Computed values

VPtTe4 in P2/m was studied in LAK, where its magnetic moment equals 0.30 μB/atom.